Calculated properties

Formula	Symmetry	Functional	Result
cubic Ba2MgIrO6	Fm-3m	HSE06	formation energy from the elements -2.08 eV per atom
tetragonal beryllium fluoride	I-42d	HSE06	calculated minimum direct band gap 10.74 eV